Calculated properties

| Compound | Case | Functional | Remark | Result |
|---|---|---|---|---|
| amorphous Ga-Zn oxide (Ga:Zn = 5:1) | 15 O atoms (those within 4 Å of the defect) at an O vacancy holding two H (charge 0; as two H on metals; the missing O was bonded to 2 Ga and 1 Zn; nearest metals Ga at 1.7 Å, Ga at 1.9 Å, Zn at 2.0 Å, Ga at 3.0 Å and Ga at 3.2 Å) | r²SCAN | not checked against measurements; a learned potential made the glass | average initial-state O 1s BE shift vs. the same atoms in the defect-free cell -0.10 eV |
| a-InGaZnO (In:Ga:Zn = 3:2:1) | 12 O atoms (those within 4 Å of the defect) at an O vacancy (charge 0; the missing O was bonded to 2 In and 1 Ga; nearest metals In at 1.7 Å, In at 1.9 Å, Ga at 2.6 Å, Ga at 3.1 Å and Ga at 3.4 Å) | r²SCAN | not checked against measurements; a learned potential made the glass | average initial-state O 1s BE shift vs. the same atoms in the defect-free cell -0.08 eV |
| a-Ga-Zn-O (cation ratio Ga:Zn = 2:1) | 13 non-hydroxyl O atoms (those within 4 Å of the defect) at interstitial H (charge -1; as a hydroxyl; nearest metals Ga at 2.5 Å, Zn at 2.5 Å, Ga at 2.5 Å, Ga at 2.7 Å and Ga at 2.8 Å) | r²SCAN | not checked against measurements; a learned potential made the glass; metals trap two of the electrons; without the cell's charged background, about 0.2 eV higher per unit of positive charge | average initial-state O 1s BE shift vs. the same atoms in the defect-free cell -0.13 eV |
| a-InGaZnO (In:Ga:Zn = 1:4:1) | 15 O atoms (those within 4 Å of the defect) at an O vacancy holding one H (charge +1; as H on metal; the missing O was bonded to 1 In, 1 Ga and 1 Zn; nearest metals Ga at 2.1 Å, Zn at 2.1 Å, In at 2.7 Å, Ga at 2.7 Å and Zn at 3.1 Å) | r²SCAN | not checked against measurements; a learned potential made the glass; without the cell's charged background, about 0.2 eV higher per unit of positive charge | average initial-state O 1s BE shift vs. the same atoms in the defect-free cell 0.05 eV |
| a-InGaZnO (In:Ga:Zn = 5:1:6) | 90 O atoms, non-defective cell, melt-quench realization 6 | r²SCAN | not checked against measurements; a learned potential made the glass | mean initial-state ΔE$_B$(O 1s) for the 7 sites with O–In coordination number 4 (zero at the mean of all O sites) 0.08 eV; site-averaged initial-state O 1s core-electron binding energy (CEBE) shift in the 1 In + 1 Ga + 1 Zn coordination environment (4 sites, zero at the mean of all O) -0.15 eV; site-averaged initial-state O 1s core-electron binding energy (CEBE) shift in the 1 In + 1 Ga + 2 Zn coordination environment (5 sites, zero at the mean of all O) 0.27 eV; mean initial-state 1s binding energy of the 4 O atoms bound to 1 In and 2 Zn minus that of all O atoms -0.39 eV; mean initial-state 1s binding energy of the 11 O atoms bound to 1 In and 3 Zn minus that of all O atoms -0.01 eV; mean initial-state ΔE$_B$(O 1s) for the 6 sites with O–Zn coordination number 4 (zero at the mean of all O sites) 0.05 eV |